Computed values

Formula & System & Method & Remark & B_VRH [GPa] & VRH shear modulus [GPa] \\
\hline
polar o-Hf0.5Zr0.5O2 with 9.38% of the cations replaced by Be and 4.69% of the O sites left vacant as compensation & zero pressure, one Zr15Hf14Be3O61 SQS & PBEsol & not checked against measurements & 191 & 85 \\
tetragonal (P42/nmc) ZrO2 with N on 3.12% of the anion sites and H on 3.12% of the anion sites & fully relaxed Zr32O60N2H2 supercell & r2SCAN+rVV10 & not checked against measurements & 194 & 78 \\